First-principles data

La7YO12 (Pm); r2SCAN; cell volume per atom: 15.5 Å³/atom
Pt4Pd3 (Immm), (010) surface, 5.9 Å film; HSE06; calculated bandgap energy: 0.00 eV